First-principles data

NaLiNb2O6 [#146]
functional: PBE
lattice parameter a: 5.323 Å
lattice constant c: 15.10 Å
mass density: 4.190 g/cm^3
average nearest-neighbor distance ⟨d_NN⟩: 1.972 Å
min. Li–1NN distance: 2.218 Å
longest Li bond length in the first coordination shell: 2.351 Å

2H-CuScO2
functional: GW (G0W0 from PBEsol)
theoretical bandgap energy: 3.51 eV
lab value: CuScO2 (phase not stated): optical gap 3.3 eV

MgCuGe2O6 [R3], at 6 GPa
functional: PBE+D3
theoretical bandgap energy: 0.00 eV

Cs2LiSbBr6 [#123]
functional: revPBE+D3(BJ)
formation energy from the elements: -1.50 eV atom⁻¹

Na3VO4 [#121], (001) in-plane biaxial strain of +2.4%
functional: PBE
average volume per atom: 15.6 Å³ per atom

Pb2SnS2Se [#44], -2% strain applied along the [100] axis
functional: LDA
average volume per atom: 24.7 Å³ per atom

Pb2ZrSnO6 [#107]
functional: vdW-DF-cx
remark: doubtful
hole effective mass (harmonic mean over directions): 0.970 m_0

ordered CdSe0.5Te0.5 [#156]
functional: MACE-MPA-0 (machine-learned potential)
remark: without LO-TO splitting
maximum zone-center phonon frequency (no LO-TO splitting): 153 1/cm

ordered Cd0.5Hg0.5Br2 [#115], (001) in-plane biaxial strain of +1.5%
functional: PBE+D3(BJ)
strain perpendicular to the (001) plane: -2.514 %

RuZrMo4N6 [#156]
functional: PBE
average volume per atom: 10.4 Å³ per atom

W4Nb [#166]
functional: PBEsol
average volume per atom: 16.0 Å³ per atom

Zn2In2O5 [#194], (0001) in-plane biaxial strain of +1%
functional: PBE0@PBE
theoretical E_g^dir: 3.221 eV